Calculated properties

According to r²SCAN, a (041)-oriented surface of Y2Cu2Ag (No. 65) has a WF of 3.42 eV. According to r²SCAN+rVV10, the (10-1) surface of YCu2Te3 (C2/m) has a WF of 5.02 eV. According to r²SCAN, a (010)-oriented surface of gamma-ZrNiH3 (non-spin-polarized) has a WF of 3.10 eV. At the r²SCAN level, a (112)-oriented surface of SrRhPtSn2 (No. 129) shows a WF of 3.90 eV. According to r²SCAN, a (112)-oriented surface of BaNi2P4 (No. 71) (non-spin-polarized) has a WF of 3.88 eV. According to r²SCAN, the (110) surface of NbSn (P213) has a WF of 4.24 eV. According to r²SCAN+rVV10, the (11-24) surface of YIr2Si (P63/mmc) has a WF of 4.19 eV. According to r²SCAN+rVV10, a (213)-oriented surface of GeTe2 (germanium ditelluride) (No. 140) has a WF of 4.90 eV. According to r²SCAN+rVV10, a (10-2)-oriented surface of TiSeCl (No. 11) has a WF of 5.20 eV. At the r²SCAN level, the (10-12) surface of W9C4 (R32) shows a WF of 4.28 eV. According to r²SCAN, a (061)-oriented surface of ZnGa (No. 63) has a WF of 4.33 eV. According to r²SCAN+rVV10, a (001)-oriented surface of Ni2MnTe3 (No. 59) has a WF of 4.81 eV. At the r²SCAN level, the (015) surface of Ba3Pt4As4 (Immm) shows a WF of 3.64 eV. At the r²SCAN level, a (221)-oriented surface of Y3Al (No. 221) shows a WF of 2.88 eV. At the r²SCAN level, a (112)-oriented surface of La2Bi (No. 139) shows a WF of 3.00 eV. According to r²SCAN, a (11-22)-oriented surface of hexagonal close-packed zirconium has a WF of 3.53 eV. When Zr (P63/mmc) is measured, the work function is 4 eV. According to r²SCAN, a (201)-oriented surface of Sr8Al7 (No. 198) has a WF of 2.66 eV. At the r²SCAN level, a (301)-oriented surface of TmPt2Si (No. 62) shows a WF of 4.27 eV. At the r²SCAN+rVV10 level, a (11-22)-oriented surface of TiBe2 (titanium diberyllide) (No. 191) shows a WF of 4.27 eV. According to r²SCAN, a (210)-oriented surface of MnPd2 (No. 62) has a WF of 4.66 eV. At the r²SCAN level, a (110)-oriented surface of La5In2 (No. 15) shows a WF of 2.74 eV. At the r²SCAN level, a (103)-oriented surface of TbMn2Ge2 (No. 139) shows a WF of 3.93 eV. According to r²SCAN, a (114)-oriented surface of ZrNi2Al5 (No. 139) (non-spin-polarized) has a WF of 4.49 eV. According to r²SCAN+rVV10, the (010) surface of Ag3Sn2Te4 (C2/c) has a WF of 4.81 eV.